Crystal & Space group & Functional & Heat of formation [eV atom⁻¹] \\
\hline
Fe2Co2PtNi & Amm2 & DFT (PBE) & -0.04 \\
tungsten diarsenide & I4/mmm & PBE+D3(BJ) & 0.19 \\